Computed values

Task: estimate the DFT-PBEsol result for Ca1 Cu1 Ge2 Pt1 in No. 119.
Answer: DOS near EF (about ±0.4 eV) 0.443 states/eV per atom

Q: What does DFT (r2SCAN) give for Al at the Ga position in Au6 Ba2 Ga1 Zn1 in No. 166 (1 in 4)?
A: The lattice parameter a is 6.886 angstrom, the lattice constant c is 17.81 angstrom, the average bond length at the dopant site (6 nearest neighbors) is 2.511 angstrom and the volumetric strain based on volume per atom is -0.038 %.

Task: estimate the DFT-PBEsol result for the (10-10) surface of La3RhNi2Sn3 in P-62m (12.8 Å film).
Answer: DOS near EF (about ±0.2 eV) 0.580 states/eV per atom

Task: estimate the optB88-vdW+U result for a neutral vacant Cu site (site 2 of 3) in Cu3 Ni1 in No. 12 (32-atom cell).
Answer: DOS near EF (about ±0.4 eV) 0.290 states/eV per atom

Q: What does DFT-PBEsol give for a neutral P-on-Ru antisite defect in Fe1 P2 Ru1 in No. 26 (32-atom cell)?
A: The mean outward relaxation of the nearest neighbours around the defect is 0.067 angstrom and the largest displacement of a host atom is 0.286 angstrom.

Q: What does PBEsol+SOC give for Ba3 Ga4 Si2 in No. 12?
A: The DOS near EF (about ±0.4 eV) is 0.507 states/eV per atom.

Task: estimate the vdW-DF3-opt1 result for Pb at the Pt position (next to 6 Bi) in Bi3 Pt2 Te1 in No. 147 (1 in 12) (remark: doubtful: it includes the strain energy of another functional's geometry).
Answer: substitution energy E_sub 1.40 eV

Q: What does r2SCAN+SOC give for an Al1 Ga1 Pt2 Sr1(100) slab in No. 119 (10.5 Å film)?
A: The work function Φ is 3.70 eV.

Q: What does SevenNet-l3i5 (machine-learned potential) give for ordered Ba2SrAl0.5Ga0.5O in No. 139?
A: The formation energy from the elements is -1.15 eV per atom.

Task: estimate the r2SCAN+SOC result for TiGa in P-1.
Answer: DOS near EF (about ±0.4 eV) 0.724 states/eV per atom

Task: estimate the DFT-PBEsol result for a neutral Al vacancy (next to 1 As and 3 P) in GaAl3P2As2 in P3m1 (32-atom cell, from the pure elements) (remark: doubtful).
Answer: formation energy E_f 4.51 eV

Q: What does hybrid DFT (HSE06) give for Ta at the Sn position in stannic sulfide in No. 141 (1 in 8) (remark: doubtful: it includes the strain energy of another functional's geometry)?
A: The substitution energy E_sub is -1.36 eV.

Task: estimate the DFT-PBEsol result for a B2 Ti1 W1(110) slab in No. 38 (5.5 Å film).
Answer: calculated bandgap energy 0.00 eV

Task: estimate the PBEsol+DMFT result for a Mo1 Ta3(010) slab in No. 11 (6.9 Å film).
Answer: largest screened d-shell local moment in the paramagnetic phase 0.113 μ_B, maximum equal-time d-shell moment 1.768 μ_B and quasiparticle mass renormalisation 1.029

Task: estimate the hybrid DFT (HSE06) result for the (10-10) surface of NbTi2C3 in P-3m1 (8.0 Å film).
Answer: DOS near EF (about ±0.2 eV) 0.197 states/eV per atom

Q: What does DD-r2SCANH give for C2 Si1 Ti1 in No. 115?
A: The calculated maximum gap around the Fermi energy is 1.449 eV and the calculated highest occupied to lowest unoccupied eigenvalue gap is 1.449 eV.

Task: estimate the DFT-PBEsol result for a neutral interstitial Li atom in sodium lanthanum titanate in No. 31 (40-atom cell, from the pure elements).
Answer: formation energy E_f -0.11 eV

Task: estimate the DFT (r2SCAN) result for Hf at the Ti position in Al6 Ti1 W1 in No. 12 (1 in 6).
Answer: DOS near EF (about ±0.4 eV) 0.252 states/eV per atom

Task: estimate the DFT-PBEsol result for Ru3 Ta5 in No. 123.
Answer: formation energy from the elements -0.25 eV per atom

Q: What does DFT-PBEsol give for a neutral vacant N site in B1 Hf4 N3 in No. 221 (32-atom cell)?
A: The DOS near EF (about ±0.4 eV) is 0.271 states/eV per atom.

Q: What does hybrid DFT (HSE06) give for La at the Y position (3-fold site) in Ir2 Sb1 Y5 in No. 140 (10% La)?
A: The DOS near EF (about ±0.4 eV) is 0.673 states/eV per atom.

Q: What does DFT-PBEsol give for Au6 In1 Pd1 in No. 69?
A: The DOS near EF (about ±0.4 eV) is 0.340 states/eV per atom.

Q: What does PET-OMat-S (machine-learned potential) give for Bi at the Te position in H1 K1 Rb2 Te1 in No. 123 (1 in 8)?
A: The substitution energy E_sub is 2.30 eV.

Task: estimate the LAK result for Ag3 Br1 Se3 Te1 in No. 160.
Answer: calculated maximum gap around the Fermi energy 1.371 eV and calculated highest occupied to lowest unoccupied eigenvalue gap 1.371 eV